First-principles data

With r2SCAN+rVV10, we obtain for Ba-doped SrTiO₃ perovskite (1 Ba replacing Sr per 4 f.u.) ((110) film at 0% biaxial strain, space group Pm) (remark: not checked against measurements; for one orientation of the dopants) an avg. bond distance for Ba of 2.797 Å, a min. Ba bond length of 2.740 Å, an effective coordination number of Ba of 12.0, a Δr_max(Ba) from the ideal site of 0.05 Å, an avg. bond distance for Sr of 2.764 Å and a min. Sr bond length of 2.690 Å.
Calculations on gaseous SbF3 (name: antimony trifluoride) with ωB97M-V without VV10//ωB97X-D3(BJ) yield a permanent electric dipole moment of 3.76 D.
With r²SCAN, we obtain for an O atom (bonded to 1 In and 3 Zn at 1.92 to 2.14 Å) in a-InZnO (In:Zn = 1:3) (defect-free, quenched sample 2) (remark: such values missed their lab check; a learned potential made the glass) a ¹⁷O C_Q of -2.31 MHz and a quadrupolar asymmetry of 0.24.
Calculations on Zn replacing Al (ZnAl) in Al7 In1 N8 in Cm (an ordered alloy, on the 4b site with 4 N neighbours at a mean 1.90 Å, with the pure elements as reservoirs) with rev-vdW-DF2 with HSE06 band edges (remark: not checked against measurements) yield a defect formation enthalpy with the Fermi energy at midgap of 3.43 eV and an equilibrium charge state for a mid-gap Fermi level of -1 e.
Calculations on Ce-doped t-ZrO₂ (P42/nmc, 9.38% Ce on cation sites) (stress-free, one quasi-random Zr29Ce3O64 cell) with PBEsol (remark: the same calculation in r2SCAN+rVV10 missed its lab check) yield an energy difference from the polar Pca2_1 phase, E − E(Pca2_1) of 5.7 meV per formula unit.
Calculations on an O atom (bonded to 3 Ga; 3.66 Å from the defect) at an O vacancy holding one H (charge +1; as H on metal; the missing O was bonded to 1 In, 2 Ga and 1 Zn; nearest metals Ga at 1.8 Å, Zn at 2.1 Å, In at 2.3 Å, Ga at 2.3 Å and Ga at 3.4 Å) in InGaZnO₄ with an amorphous structure with r²SCAN (remark: not checked against measurements; a learned potential made the glass; without the cell's charged background, about 0.2 eV higher per unit of positive charge; with the core hole its sign may differ) yield an initial-state contribution to the O 1s binding energy shift from the average over O atoms in the defect-free film of 0.23 eV and an O 1s binding energy shift without final-state effects, relative to the same atom in the absence of the defect of -0.22 eV.
With CCSD(T)//ωB97X-D3(BJ), we obtain for gaseous NiI(NH2) (name: amidoiodonickel) (remark: not checked against measurements; probably a little low, as the bonds to iodine come out too short) a VEA of 2.36 eV and an E(neutral) − E(anion) at the anion's equilibrium geometry of 2.43 eV.
Calculations on Ag replacing Ge (AgGe) in zincblende GeSi in F4̄3m with r2SCAN with HSE06 band edges (remark: a further charge may be stable) yield a highest stable defect charge state of 0.00 e.
With LDA, we obtain for wurtzite-structure Al₀.₆₇Sc₀.₃₃N with 16.7% of its cation sites occupied by Ga ((0001) film at +1% biaxial strain, one quasi-random Al24Sc16Ga8N48 cell, lowest unconstrained path found for polarization reversal in 48 formula units) (remark: not checked against measurements) a ferroelectric switching barrier of 67.2 meV per formula unit.
With ωB97M-V//ωB97X-D3(BJ), we obtain for gaseous Zn(acac)⁺ (cation of: (acetylacetonato)zinc) a ground-state multiplicity of 1.
Calculations on the reaction Hf(OtBu)4 → Hf(OtBu)3* + OtBu* (Hf(OtBu)4 = tetrakis(tert-butoxo)hafnium) at a full inhibitor layer of butylphosphonic acid (bound by BuPO3H2 → PC4H10O3* + ½ H2; 5.4 per nm²), less one molecule per cell, on Cu (111), bare (1.48 nm² cell) with rev-vdW-DF2//r2SCAN+rVV10 (remark: not checked against measurements; a surface atom is drawn up, over an unknown barrier; from a constrained structure, not a true saddle; the inhibitors move aside, over an unknown barrier; the reference layer relaxed to a lower form) yield a TS energy relative to separated reactants of 2.99 eV, an activation barrier from the adsorbed state of 3.65 eV and a ΔE‡ shift of the TS level by the inhibitor (inhibited − uninhibited, best site on each) of 3.34 eV.
With scalar-relativistic PBE0, we obtain for a single gas-phase pair of neutral S and Nb atoms (lowest electronic state found, relative to the separate atoms) (remark: not checked against measurements) an energy relative to the separated atoms at R = 0.2 Å of 11815.1 eV, an energy relative to the separated atoms at R = 0.25 Å of 7229.4 eV, an energy relative to the separated atoms at R = 0.3 Å of 4734.0 eV, an energy relative to the separated atoms at R = 0.35 Å of 3289.1 eV, an energy relative to the separated atoms at R = 0.4 Å of 2360.4 eV and an energy relative to the separated atoms at R = 0.45 Å of 1684.7 eV.